Computed values

HSE06 run on Hf₃CSe₃ (P2₁/m, monoclinic) finished: calculated band gap with spin-orbit coupling = 0.00 eV
r2SCAN run on intermetallic TaV₆Mo₂ (C2/m, monoclinic) finished: calculated band gap with spin-orbit coupling = 0.00 eV
r2SCAN run on intermetallic Nb₆PtGa (Pm3̄, cubic) finished: calculated band gap with spin-orbit coupling = 0.00 eV
r2SCAN run on HfCo3Ga2 (Cmmm) finished: calculated band gap with spin-orbit coupling = 0.00 eV
r2SCAN run on La10Ga3Bi3 (P-62m) finished: calculated band gap with spin-orbit coupling = 0.00 eV
r2SCAN run on intermetallic SrMg₅Pt₂ (Immm, orthorhombic) finished: calculated band gap with spin-orbit coupling = 0.00 eV
r2SCAN run on intermetallic Zr₂TaCu₆ (P6/mmm, hexagonal) finished: calculated band gap with spin-orbit coupling = 0.00 eV
HSE06 run on copper gold selenide CuAuSe₃ (Pnma, orthorhombic) finished: calculated band gap with spin-orbit coupling = 0.00 eV